Calculated properties

## magnesium manganese selenide MgMn3Se4 (space group P-4m2)
PBE results
remark: doubtful: it includes the strain energy of another functional's geometry
formation energy per atom: -0.62 eV per atom

## Sr3MgSi8 (space group R32)
PBE results
formation energy per atom: -0.23 eV per atom

## delta3-molybdenum mononitride
WC results
remark: doubtful: it includes the strain energy of another functional's geometry
formation energy per atom: -0.62 eV per atom
expt.: MoN (phase not stated): formation enthalpy -17 kcal/mol

## CrMo2CN2 (space group Imm2)
PBEsol results
formation energy per atom: -0.27 eV per atom

## silver palladium bromide Ag2PdBr4 (space group P4/mmm)
PET-OMAD-S (machine-learned potential) results
formation energy per atom: -0.30 eV per atom

## PbGeBiAs (space group R3m)
r2SCAN results
remark: doubtful: it includes the strain energy of another functional's geometry
formation energy per atom: 0.05 eV per atom

## copper indium oxide (space group Pna21)
LDA results
remark: doubtful: it includes the strain energy of another functional's geometry
formation energy per atom: -1.08 eV per atom

## aluminum gallium magnesium sulfide AlGaMgS4 (space group R3m)
r2SCAN results
formation energy per atom: -1.08 eV per atom

## ruthenium niobium oxide RuNbO4 (space group Cmmm)
PBE results
formation energy per atom: -1.79 eV per atom

## BaSrZrRuO6 (space group Pmmm)
MACE-MPA-0 (machine-learned potential) results
formation energy per atom: -2.63 eV per atom

## molybdenum platinum nickel silicide MoPt2Ni2Si4 (space group P3m1)
RPBE results
formation energy per atom: -0.14 eV per atom

## tin hafnium nitride SnHf5N8 (space group F-43m)
PET-OMat-S (machine-learned potential) results
formation energy per atom: -1.42 eV per atom

## B2NSb (space group R3m)
r2SCAN results
remark: doubtful: it includes the strain energy of another functional's geometry
formation energy per atom: 0.76 eV per atom

## YZn2Si2 (space group P-3m1)
PBEsol results
formation energy per atom: -0.31 eV per atom

## Ag3SBr (space group R3)
LDA results
formation energy per atom: -0.24 eV per atom

## CdSiN2 (space group R3m)
PBE results
formation energy per atom: -0.07 eV per atom

## intermetallic LaCa (space group P4/mmm)
SevenNet-0 (machine-learned potential) results
formation energy per atom: 0.08 eV per atom

## intermetallic HfZrAu2Al2 (space group P-62m)
PBEsol results
formation energy per atom: -0.65 eV per atom

## platinum iridium silicide PtIrSi (space group Pm)
RPBE results
formation energy per atom: -0.48 eV per atom

## Ti7C2N5 (space group C2/m), C2/m order with 43% unlike pairs
PBEsol results
formation energy per atom: -1.65 eV per atom

## HfZrW2Cr2 (space group Imm2)
PBEsol results
formation energy per atom: -0.09 eV per atom

## gallium gold antimonide GaAuSb (space group P4/nmm)
PBEsol results
formation energy per atom: 0.06 eV per atom

## intermetallic ZrV2Cu9 (space group R-3m)
PBE results
formation energy per atom: 0.13 eV per atom

## InBAsSb (space group Pmm2)
PBE results
remark: doubtful: it includes the strain energy of another functional's geometry
formation energy per atom: 0.30 eV per atom